CoRh₄ (space group I4/m) by DFT-PBEsol (remark: without LO-TO splitting) => highest zone-center phonon 237 cm-1
PdIn2 (space group Fm-3m) by DFT-PBEsol (remark: without LO-TO splitting) => highest zone-center phonon 154 cm-1
MgHgZn2S4 (space group R3m) by PET-OMat-S (machine-learned potential) (remark: without LO-TO splitting) => highest zone-center phonon 362 cm-1
In₇Au₂Sr₃ (space group C2/m) by PET-MAD-S 1.6 (machine-learned potential) (remark: without LO-TO splitting) => highest zone-center phonon 174 cm-1
Ca5PdAu4 (space group P4/mmm) by PET-OMAD-S (machine-learned potential) (remark: without LO-TO splitting) => highest zone-center phonon 223 cm-1
TaTi₅ (space group P6̄2m) by EAM (force field) (remark: without LO-TO splitting) => highest zone-center phonon 278 cm-1
Sb₄S₂SeTe₃ (space group Cm) by PET-OMAD-S+D3(BJ) (machine-learned potential) (remark: without LO-TO splitting) => highest zone-center phonon 225 cm-1
AgYSrSSe₂ (space group Cmcm) by PET-OMat-S+D3(BJ) (machine-learned potential) (remark: without LO-TO splitting) => highest zone-center phonon 260 cm-1
Co₂Sc₅ (space group C2/c) by PET-OMat-S (machine-learned potential) (remark: without LO-TO splitting) => highest zone-center phonon 239 cm-1
HfTa3C2As2 (space group P3m1) by PET-OMat-S (machine-learned potential) (remark: without LO-TO splitting) => highest zone-center phonon 616 cm-1
Pt₃La₃Ge (space group P1̄) by MACE-MPA-0 (machine-learned potential) (remark: without LO-TO splitting) => highest zone-center phonon 188 cm-1
Na2MgSnSe4 (space group I-4) by PET-OMAD-S (machine-learned potential) (remark: without LO-TO splitting) => highest zone-center phonon 299 cm-1
RhZrAs (space group P6̄2m) by DFT-PBEsol (remark: without LO-TO splitting) => highest zone-center phonon 260 cm-1
TaWMo4 (space group Cmmm) by DFT-PBEsol (remark: without LO-TO splitting) => highest zone-center phonon 279 cm-1
Cr₅V (space group Cmmm) by DFT-PBEsol (remark: without LO-TO splitting) => highest zone-center phonon 353 cm-1
TiZrGeSi₃ (space group C2) by MACE-MPA-0 (machine-learned potential) (remark: without LO-TO splitting) => highest zone-center phonon 327 cm-1